PBEsol gives Na5LiSe6 (P-62m, hexagonal) (at 1.5 gigapascals) (remark: doubtful: the k-mesh, or the interpolation on it, may be too coarse) an average DOS within approximately ±0.4 eV of the Fermi level of 0.300 states/eV per atom.